Calculated properties

rev-vdW-DF2 gives the band of the Si-H stretch of SiH bonded to three Si (2 modes per cell) beside the reacting site before the step AsH3(g) → AsH2* + H* (at two bonded surface atoms (bare Ge and bare Ge)) on otherwise H-covered Si(110) (1.3 nm² cell) a harmonic wavenumber (intensity-weighted mean) of 2064 cm-1.